DFT results

otherwise bare Si(001)-2×1 with a single-atomic-layer Ge termination, reaction Si2H5* → SiH2* + SiH3* (decomposition of an adsorbed fragment; the group's SiH3 moves to a surface Ge atom that is three or more bonds from its site, and its Si atom bonds to a surface Ge atom that is two bonds from its site) at the two atoms of one dimer (Ge-Si2H5 and Ge-H), 2.36 nm² cell
functional: r²SCAN+rVV10
remark: a state with two lone dangling bonds may have a lower, spin-polarized form
Si–Ge bond distance in the final state (FS) for the shorter of the two new bonds: 2.38 Å
interatomic distance of the longer of the two new Si-Ge bonds after the reaction: 2.44 Å

clean germanium (001) 2×1 surface under an equibiaxial in-plane strain of −3.0%, reaction Si2H6(g) → Si2H5* + H* (dissociative adsorption) at the two atoms of one dimer (bare Ge and bare Ge), 2.41 nm² cell
functional: r²SCAN+rVV10
formed Si-Ge bond length in the final state (FS): 2.38 Å
formed H-Ge bond length in the final state (FS): 1.54 Å